Calculated properties

La2MgZn6 (P-3m1); DFT-r2SCAN; imaginary part of the interband dielectric function at 3 eV: 8.9; imaginary part of the interband dielectric function at 5 eV: 5.1
AgAu2In2 (Pmmn); DFT-r2SCAN; imaginary part of the interband dielectric function at 0.5 eV: 93; imaginary part of the interband dielectric function at 0.75 eV: 39; imaginary part of the interband dielectric function at 1 eV: 30; imaginary part of the interband dielectric function at 1.25 eV: 20; imaginary part of the interband dielectric function at 1.5 eV: 13; imaginary part of the interband dielectric function at 2 eV: 11
YPd2In7 (I4/mmm); DFT-r2SCAN; imaginary part of the interband dielectric function at 0.5 eV: 65; imaginary part of the interband dielectric function at 0.75 eV: 40; imaginary part of the interband dielectric function at 1 eV: 39; imaginary part of the interband dielectric function at 1.25 eV: 33; imaginary part of the interband dielectric function at 1.5 eV: 35; imaginary part of the interband dielectric function at 2 eV: 25
SrPdAs (P-6m2); DFT-r2SCAN; imaginary part of the interband dielectric function at 3 eV: 5.3; imaginary part of the interband dielectric function at 5 eV: 5.4
CsMo3S3 (P6_3/m); DFT-r2SCAN; imaginary part of the interband dielectric function at 0.5 eV: 0.00; imaginary part of the interband dielectric function at 0.75 eV: 0.00; imaginary part of the interband dielectric function at 1 eV: 0.00; imaginary part of the interband dielectric function at 1.25 eV: 0.02; imaginary part of the interband dielectric function at 1.5 eV: 0.75; imaginary part of the interband dielectric function at 2 eV: 2.9
Mn2CoGaC (P4/mmm); DFT-r2SCAN; imaginary part of the interband dielectric function at 3 eV: 13; imaginary part of the interband dielectric function at 5 eV: 11
ordered Zr0.5Ti1.5Ru (P4/mmm); DFT-r2SCAN; imaginary part of the interband dielectric function at 0.5 eV: 58; imaginary part of the interband dielectric function at 0.75 eV: 46; imaginary part of the interband dielectric function at 1 eV: 33; imaginary part of the interband dielectric function at 1.25 eV: 36; imaginary part of the interband dielectric function at 1.5 eV: 36; imaginary part of the interband dielectric function at 2 eV: 31
Mg2ZrIr2 (Cmmm); DFT-r2SCAN; imaginary part of the interband dielectric function at 0.5 eV: 40; imaginary part of the interband dielectric function at 0.75 eV: 25; imaginary part of the interband dielectric function at 1 eV: 22; imaginary part of the interband dielectric function at 1.25 eV: 25; imaginary part of the interband dielectric function at 1.5 eV: 26; imaginary part of the interband dielectric function at 2 eV: 26
Ni2AlP (P2_1/c); DFT-r2SCAN; imaginary part of the interband dielectric function at 0.5 eV: 43; imaginary part of the interband dielectric function at 0.75 eV: 29; imaginary part of the interband dielectric function at 1 eV: 24; imaginary part of the interband dielectric function at 1.25 eV: 24; imaginary part of the interband dielectric function at 1.5 eV: 22; imaginary part of the interband dielectric function at 2 eV: 20
211 MAX phase Ta2AlC; DFT-r2SCAN; imaginary part of the interband dielectric function at 3 eV: 15; imaginary part of the interband dielectric function at 5 eV: 8.8
MgGa5 (C2/m); DFT-r2SCAN; imaginary part of the interband dielectric function at 0.5 eV: 179; imaginary part of the interband dielectric function at 0.75 eV: 115; imaginary part of the interband dielectric function at 1 eV: 79; imaginary part of the interband dielectric function at 1.25 eV: 50; imaginary part of the interband dielectric function at 1.5 eV: 36; imaginary part of the interband dielectric function at 2 eV: 25
Ba2RuIrGa6 (Fm-3m); DFT-r2SCAN; imaginary part of the interband dielectric function at 3 eV: 18; imaginary part of the interband dielectric function at 5 eV: 8.1
Ag3Te2 (P-421m); r2SCAN+rVV10; imaginary part of the interband dielectric function at 3 eV: 5.7; imaginary part of the interband dielectric function at 5 eV: 9.2
MnCo2Al4 (R-3m); DFT-r2SCAN; imaginary part of the interband dielectric function at 3 eV: 10; imaginary part of the interband dielectric function at 5 eV: 12
La2PtCu (Amm2); DFT-r2SCAN; imaginary part of the interband dielectric function at 0.5 eV: 69; imaginary part of the interband dielectric function at 0.75 eV: 40; imaginary part of the interband dielectric function at 1 eV: 29; imaginary part of the interband dielectric function at 1.25 eV: 21; imaginary part of the interband dielectric function at 1.5 eV: 16; imaginary part of the interband dielectric function at 2 eV: 11
CuAg4Ga2 (Cmmm); DFT-r2SCAN; imaginary part of the interband dielectric function at 3 eV: 7.3; imaginary part of the interband dielectric function at 5 eV: 4.2
SrAuGa3 (Cmcm); DFT-r2SCAN; imaginary part of the interband dielectric function at 0.5 eV: 37; imaginary part of the interband dielectric function at 0.75 eV: 45; imaginary part of the interband dielectric function at 1 eV: 39; imaginary part of the interband dielectric function at 1.25 eV: 29; imaginary part of the interband dielectric function at 1.5 eV: 23; imaginary part of the interband dielectric function at 2 eV: 15
LaNiIr2 (R-3m); DFT-r2SCAN; imaginary part of the interband dielectric function at 3 eV: 15; imaginary part of the interband dielectric function at 5 eV: 8.5
Pt2RhSb (Cmmm); DFT-r2SCAN; imaginary part of the interband dielectric function at 3 eV: 23; imaginary part of the interband dielectric function at 5 eV: 10
V5Ga4 (I4/mmm); DFT-r2SCAN; imaginary part of the interband dielectric function at 0.5 eV: 30; imaginary part of the interband dielectric function at 0.75 eV: 27; imaginary part of the interband dielectric function at 1 eV: 29; imaginary part of the interband dielectric function at 1.25 eV: 29; imaginary part of the interband dielectric function at 1.5 eV: 29; imaginary part of the interband dielectric function at 2 eV: 28
BaZnGa2Ge (Imm2); DFT-r2SCAN; imaginary part of the interband dielectric function at 0.5 eV: 60; imaginary part of the interband dielectric function at 0.75 eV: 31; imaginary part of the interband dielectric function at 1 eV: 22; imaginary part of the interband dielectric function at 1.25 eV: 22; imaginary part of the interband dielectric function at 1.5 eV: 25; imaginary part of the interband dielectric function at 2 eV: 24
Ti4SiN2 (Cmcm); DFT-r2SCAN; imaginary part of the interband dielectric function at 0.5 eV: 59; imaginary part of the interband dielectric function at 0.75 eV: 53; imaginary part of the interband dielectric function at 1 eV: 39; imaginary part of the interband dielectric function at 1.25 eV: 32; imaginary part of the interband dielectric function at 1.5 eV: 23; imaginary part of the interband dielectric function at 2 eV: 19
Pd5Cu4Au4 (I4/m); DFT-r2SCAN; imaginary part of the interband dielectric function at 3 eV: 10; imaginary part of the interband dielectric function at 5 eV: 5.3
SrPt2In5 (Immm); DFT-r2SCAN; imaginary part of the interband dielectric function at 0.5 eV: 31; imaginary part of the interband dielectric function at 0.75 eV: 33; imaginary part of the interband dielectric function at 1 eV: 37; imaginary part of the interband dielectric function at 1.25 eV: 38; imaginary part of the interband dielectric function at 1.5 eV: 37; imaginary part of the interband dielectric function at 2 eV: 22